NaLaW2O8 [C2], neutral O vacancy (site 1 of 2), 24-atom cell, from the pure elements by vdW-DF-cx (remark: doubtful: it includes the strain energy of another functional's geometry) => formation energy 5.81 eV
RuCo₃Si₄ [R3, rhombohedral], v_Co×, pure-element reservoirs, 32-atom supercell by DFT-PBEsol => formation energy 1.32 eV
CuAu-ordered In₀.₅Ga₀.₅Sb, Sb_In×, pure-element reservoirs, 32-atom supercell by PET-OMat-S (machine-learned potential) => formation energy 1.20 eV
graphite (C) [P63/mmc], neutral C vacancy (site 1 of 2), under +3% of biaxial strain in the (0001) plane, 48-atom cell, from the pure elements by DFT (LDA) (remark: doubtful: it includes the strain energy of another functional's geometry) => formation energy 8.38 eV
SnGe6C [P3m1], neutral Ge vacancy (site 4 of 6), 32-atom cell, from the pure elements by DFT-PBEsol => formation energy 2.00 eV
SnGeSi [P3m1, trigonal], v_Si× (next to 3 Si and 1 Sn), pure-element reservoirs, 24-atom supercell by DFT-PBEsol => formation energy 1.26 eV
ordered Hg₀.₅Mg₀.₅S [P3m1, trigonal], v_S× (next to 3 Hg and 1 Mg), pure-element reservoirs, 36-atom supercell by DFT-PBEsol (remark: doubtful: it includes the strain energy of another functional's geometry) => formation energy 1.88 eV
CaCu5-type YCu₅, v_Cu× (8-fold site), Cu-rich case, periodic cell with 36 atoms by DFT (r2SCAN) => formation energy 1.27 eV
ordered Hf₀.₅Ti₀.₅Si₂ [F222, orthorhombic], v_Hf×, pure-element reservoirs, 36-atom supercell by DFT-PBE (remark: doubtful: it includes the strain energy of another functional's geometry) => formation energy 3.72 eV
Al2AsSb [P3m1], neutral As interstitial, 36-atom cell, from the pure elements by DFT-PBEsol => formation energy 1.79 eV
RuIrBr₆ [P3̄1m, trigonal], v_Br×, pure-element reservoirs, 24-atom supercell by SevenNet-l3i5 (machine-learned potential) (remark: doubtful: it includes the strain energy of another functional's geometry) => formation energy 1.53 eV
WMoSe2Te2 [P-6m2], neutral Li interstitial, 24-atom cell, from the pure elements by SevenNet-l3i5 (machine-learned potential) (remark: doubtful: it includes the strain energy of another functional's geometry) => formation energy -0.58 eV